Computed values

- single Cu adatom on Al(111) with Ir in a quarter of its top layer: RPBE (remark: the same calculation in r2SCAN+rVV10 missed its lab check on metal adatoms; the adatom is metastable, as it's lower once it enters or rearranges the surface; the adatom is partly embedded, or the surface buckles under it; probably depends on the cell's size; the added element's arrangement is assumed) ΔE_ads from the free atom (negative = exothermic) -4.248 eV
- single Ru adatom on a (1×1) Mo bilayer on Ru(0001): r2SCAN+rVV10 (remark: this method missed its lab check on metal adatoms; a lower site may have been missed; the adatom is partly embedded, or the surface buckles under it; the added element's arrangement is assumed) ΔE_ads from the free atom (negative = exothermic) -5.884 eV
- single C adatom on the W(211) surface: RPBE (remark: not checked against measurements) ΔE_ads from the free atom (negative = exothermic) -7.166 eV
- a single Au adatom on Pt(111) under 1.5% of biaxial tension: r2SCAN+rVV10 (remark: this method missed its lab check on metal adatoms; the slab's magnetism may be an artefact) ΔE_ads from the free atom (negative = exothermic) -3.451 eV